HSE06 (partly with r2SCAN force constants) + T-matrix and Boltzmann transport gives C replacing N in beta-N₄Si₃ (1 × 10²⁰ cm⁻³ uncharged defects at 2c N sites (on the C_3 axis), each with 1 unpaired electron, orientation-averaged) (remark: the same calculation in r2SCAN missed its lab check; leaves out scattering by the defect's spin or reorientation; this method makes the pure crystal's conductivity far too high) an additional thermal resistivity at 300 K of 0.73 m K/kW.